Computed values

At the r2SCAN+D3(BJ) level, S substituting for Br in CdI2-type MgBr2 [P-3m1] (under -0.5% of biaxial strain in the (0001) plane, 1 in 18) shows a net spin magnetic moment per cell of 1 μ_B and a largest on-site spin moment of 0.490 μ_B.
At the DFT-PBEsol level, a neutral N vacancy (V_N) (site 6 of 8) in SiGe5N8 [Pm] (supercell of 28 atoms) (remark: doubtful) shows a net spin magnetic moment per cell of 0.167 μ_B and a largest on-site spin moment of 0.019 μ_B.
At the DFT (r2SCAN) level, a neutral Mo vacancy (V_Mo) in a sheet of WMoSe4 (supercell of 36 atoms) (remark: doubtful: the moment doesn't fit the electron count, so bands are partly filled on this k-mesh) shows a net spin magnetic moment per cell of 2.151 μ_B and a largest on-site spin moment of 0.278 μ_B.
According to PBE+D3, a neutral Al vacancy (site 2 of 2) in InGa3Al2N6 [Cm] (36-atom cell) has a net spin magnetic moment per cell of 3 μ_B and a largest on-site spin moment of 0.678 μ_B.
According to DFT (LDA), a neutral N vacancy in BN [I-4m2] (under -2% of biaxial strain in the (001) plane, 32-atom cell) has a net spin magnetic moment per cell of 0.968 μ_B and a largest on-site spin moment of 0.109 μ_B.
At the PBE+D3(BJ) level, a C-for-N substitution (C_N) (next to 1 Ge) in MgGeN2 [R3m] (1-in-32 replacement) (remark: doubtful: the moment doesn't fit the electron count, so bands are partly filled on this k-mesh) shows a net spin magnetic moment per cell of 1.249 μ_B and a largest on-site spin moment of 0.399 μ_B.
At the AM05 level, a Sb-for-Te substitution (Sb_Te) (site 4 of 6) in Mg2CdZn3Te6 [P3m1] (4.17% Sb doping) (remark: doubtful) shows a net spin magnetic moment per cell of 0.451 μ_B and a largest on-site spin moment of 0.121 μ_B.
According to DFT (LDA), a neutral As vacancy (V_As) (site 1 of 4) in Al3As2Sb [P3m1] (supercell of 36 atoms) (remark: doubtful) has a net spin magnetic moment per cell of 0.249 μ_B and a largest on-site spin moment of 0.061 μ_B.